[r2SCAN+rVV10 shifted to the HSE06 gap] FrSbO₃ (space group R3̄, rhombohedral): n_o(589 nm) = 1.77, index of refraction for c-polarized light (589 nm) = 1.78
[r2SCAN shifted to the HSE06 gap] Na3Cr2PuS6 (space group C2/m): refractive index (589 nm, nearly ⊥ ab plane) = 2.43, refractive index n_b at 589 nm = 3.34, index of refraction at 3° to the a-axis for a wavelength of 589 nm = 3.56
[r2SCAN+rVV10 shifted to the HSE06 gap] C₆H₈Br₂O₂S (space group P1̄, triclinic): real part of the refractive index at 589 nm with the electric field 22° off the b axis = 1.69, index of refraction at 589 nm for light polarized 41° from the c-axis = 1.75, index of refraction at 25° to the a-axis for a wavelength of 589 nm = 1.94
[r2SCAN shifted to the HSE06 gap] Rh₃NaFr₂F₁₂ (space group R3̄m, rhombohedral): n_o(589 nm) = 1.77, index of refraction for c-polarized light (589 nm) = 1.68
[r2SCAN shifted to the HSE06 gap] Gd4ZrO4Se4 (space group C2/m): index of refraction at 589 nm for light polarized 3° from the c-axis = 2.47, n (λ = 589 nm, E nearly ⊥ bc) = 2.84, refractive index n_b at 589 nm = 3.18
[r2SCAN shifted to the HSE06 gap] Li3Rh2NpSe6 (space group C2/m): index of refraction at 589 nm for light polarized 34° from the c-axis = 3.07, index of refraction at 39° to the a-axis for a wavelength of 589 nm = 3.30, real part of the refractive index at 589 nm with the electric field 37° off the b axis = 3.58
[r2SCAN shifted to the HSE06 gap] HoOF (space group R-3m): n_o(589 nm) = 1.80, index of refraction for c-polarized light (589 nm) = 1.77; vs experiment: HoOF (phase not stated): refractive index 1.785 (at 589 nm)
[r2SCAN+U+rVV10 shifted to the HSE06 gap] VBr₂·2H₂O (space group C2/m, monoclinic): refractive index n_b at 589 nm = 1.71, index of refraction at 37° to the a-axis for a wavelength of 589 nm = 1.77, index of refraction at 589 nm for light polarized 45° from the c-axis = 1.84
[r2SCAN shifted to the HSE06 gap] KBiMo2O8 (space group P-3m1): n_o(589 nm) = 1.98, index of refraction for c-polarized light (589 nm) = 1.99
[r2SCAN shifted to the HSE06 gap] CsSrCuF6 (space group Imma): refractive index along the a axis at 589 nm = 1.65, refractive index n_b at 589 nm = 1.58, index of refraction for c-polarized light (589 nm) = 1.59
[r2SCAN shifted to the HSE06 gap] lanthanum vanadate (space group P4/nbm, tetragonal): n_o(589 nm) = 2.17, index of refraction for c-polarized light (589 nm) = 2.29
[r2SCAN+U+rVV10 shifted to the HSE06 gap] VHgBr₂ (space group P2/c, monoclinic): refractive index along the a axis at 589 nm = 2.22, index of refraction for c-polarized light (589 nm) = 2.50, refractive index n_b at 589 nm = 2.52